Calculated properties

| formula | space group | theory | 50th-percentile optical transition energy [eV] |
|---|---|---|---|
| PbTiGeO5 | C2/c | DFT (PBEsol) | 5.798 |